Computed values

With HSE, we obtain for Zr2SiGeO8 (space group I-4m2) a c44 of 98.36 GPa, a VRH Poisson's ratio of 0.306, a polycrystalline P-wave velocity of 8.368 km s⁻¹, an aggregate shear-wave velocity V_S of 4.425 km s⁻¹ and an elastic Debye temperature θ_D of 656.2 K.

Calculations on the (010) facet of ordered Ta0.6Nb0.4C (space group Immm) (film thickness 8.9 Å) with GGA-PBEsol yield a calculated energy gap of 0.00 eV.

With GGA-PBEsol, we obtain for full-Heusler SnCo2Mn a DOS near E_F (about ±0.4 eV) of 0.450 states/eV per atom and a maximum site-projected spin moment of 3.146 Bohr magnetons. When it is measured, the ordered moment is 3.6 μB (L2_1, for Mn).

Calculations on CuTi5Sb3 (space group P6_3/mcm) with HSE yield a DOS near E_F (about ±0.4 eV) of 0.479 states/eV per atom.

Calculations on the (10-10) facet of Mn6Ge2P (space group P-62m) (film thickness 16.4 Å) with HSEsol yield a WF of 4.33 eV.

Calculations on Al3FeSi2 (space group I4cm) with DFT-LDA yield a DOS near E_F (about ±0.4 eV) of 0.233 states/eV per atom.

With rVV10, we obtain for InMg3Co (space group P4/mmm) a DOS near E_F (about ±0.4 eV) of 0.568 states/eV per atom and a highest Γ-point phonon frequency of the simulation cell of 378.3 cm^-1.

Calculations on the (110) facet of GaRhFeRu (space group F-43m) (film thickness 4.2 Å) with HSE (remark: doubtful: it includes the strain energy of another functional's geometry) yield an E_surf of 2.29 J m-2.

With PBEsol+U, we obtain for V2Mg2SrO8 (space group R3m) (remark: doubtful) a directionally averaged hole effective mass (harmonic mean) of 1.984 m0.

Calculations on a neutral Zn-on-Mo antisite in ZnRh2Mo (space group P4/mmm) (32-site supercell) with TM yield a DOS near E_F (about ±0.4 eV) of 0.567 states/eV per atom.

With AM05, we obtain for the (100) facet of LiNa2PSe4 (space group I-4) (film thickness 14.2 Å) (remark: doubtful: it includes the strain energy of another functional's geometry) an E_surf of 0.20 J m-2.

Calculations on an Al dopant on a Sn site (next to 3 Ge and 1 Sn) in ordered Sn0.375Ge0.375Si0.25 (space group Pm) (substitution level 1/12) with HSE (remark: doubtful: it includes the strain energy of another functional's geometry) yield a substitutional energy of 0.21 eV.

With GGA-PBEsol, we obtain for Fe substituting for Pt in Y2PtAg (space group P4/mmm) (1 in 8) a DOS near E_F (about ±0.4 eV) of 0.742 states/eV per atom, a near-E_F spin polarization of -6.47 %, a total spin magnetic moment of the cell of 0.860 Bohr magnetons and a maximum site-projected spin moment of 1.439 Bohr magnetons.

With MACE-MPA-0 (machine-learned potential), we obtain for a free-standing 2D crystal of SnMnSe4 (space group C2/m) (number of layers: 1) (remark: doubtful: it includes the strain energy of another functional's geometry) a formation enthalpy of -0.38 eV atom⁻¹.

With r²SCAN, we obtain for a Sn dopant on an In site (site 2 of 2) in In2Sc2Y3N7 (space group Imm2) (substitution level 1/4) a substitutional energy of 0.73 eV.

With mBEEF, we obtain for a neutral Cr vacancy in Cr4TaSc (space group F-43m) (24-site supercell) a DOS near E_F (about ±0.4 eV) of 0.926 states/eV per atom.